First-principles data

| Crystal | Case | Theory | Remark | Isotropic ⁷³Ge hyperfine constant [MHz] | ⁷³Ge axial hyperfine parameter b (defined by A∥ = a + 2b) [MHz] |
|---|---|---|---|---|---|
| diamond-cubic germanium | Bi-vacancy pair (Bi_Ge–V_Ge), at the measured lattice, charge 0, spin 1/2, about Cs symmetry, nucleus: Ge with 3 Ge at 2.47 to 2.50 Å, with the most spin, mean of 2 alike | DFT-HSE06 | probably depends on the cell's size; sensitive to the k-mesh; rough, as it's sensitive to the k-mesh; the isotropic part lacks core polarization | -109 | -9.33 |